Q: What does rev-vdW-DF2//r2SCAN+rVV10 give for the reaction [C2H3O2]* + Ta(NMe2)5 → NMe2* + [C2H3O2]Ta(NMe2)4 (Ta(NMe2)5 = pentakis(dimethylamido)tantalum) at a full inhibitor layer of acetic acid (bound by AcOH + OH* → C2H3O2* + H2O; 0.7 per nm²) on amorphous SiO2 with a methylated surface, used as a model of SiOCH, having 2.8 Si-CH3 and 1.4 OH per square nanometer (1.45 nm² cell) (remark: not checked against measurements; one patch of a glass that a learned potential made; the slab may have a lower form)?
A: The transition-state energy (relative to the separated reactants) is 1.56 eV, the activation barrier (from the adsorbed state) is 2.13 eV, the reaction energy (from the separated reactants to the adsorbed products) is -1.56 eV and the reaction energy (from the separated reactants to the separated products) is -0.79 eV.

Task: estimate the ωB97M-V//r2SCAN+rVV10 result for the reaction O-H* + MoO2Cl2 → O-MoO2Cl* + HCl at a full inhibitor layer of ethanol (bound by EtOH + OH* → C2H5O* + H2O; 5.4 per nm²) on amorphous Al2O3 film surface with an areal OH density of 7.2/nm² (1.11 nm² cell) (remark: not checked against measurements; one patch of a glass that a learned potential made; the slab has a lower form).
Answer: transition-state energy (relative to the separated reactants) -0.41 eV, activation barrier (from the adsorbed state) 0.58 eV, reaction energy (from the separated reactants to the adsorbed products) -0.52 eV and reaction energy (from the separated reactants to the separated products) -0.66 eV

Task: estimate the optB88-vdW//r2SCAN+rVV10 result for the reaction N-H* + Ru(tmm)(CO)3 → N-Ru(CO)3(tmm·H)* (Ru(tmm)(CO)3 = tricarbonyl(trimethylenemethane)ruthenium) on a-Si3N4 surface bearing 4.3 NH2 groups and 4.3 NH groups per nm² (1.16 nm² cell) (remark: r2SCAN+rVV10 missed its lab check on barriers; its edge-sharing tetrahedra may be unusually reactive; one patch of a glass that a learned potential made; the reference surface relaxed to a lower form; the saddle may be that of another motion; the slab has a lower form).
Answer: transition-state energy (relative to the separated reactants) 0.13 eV

Q: What does rev-vdW-DF2//r2SCAN+rVV10 give for the reaction Hf(NMe2)4 → Hf(NMe2)3* + NMe2* (Hf(NMe2)4 = tetrakis(dimethylamido)hafnium) at a full inhibitor layer of butylphosphonic acid (bound by BuPO3H2 → PC4H10O3* + ½ H2; 5.9 per nm²) on clean molybdenum (110) surface (1.54 nm² cell) (remark: not checked against measurements; a structure isn't fully relaxed; a surface atom is drawn up, over an unknown barrier; an inhibitor lifts off the surface, over an unknown barrier; includes a rearrangement of the surface; its electronic state is in doubt; the inhibitors move aside, over an unknown barrier; the top may be a constrained point on the way into the layer)?
A: The transition-state energy (relative to the separated reactants) is 6.03 eV and the shift of the transition-state energy by the inhibitor (inhibited less uninhibited surface, each at its best site) is 8.77 eV.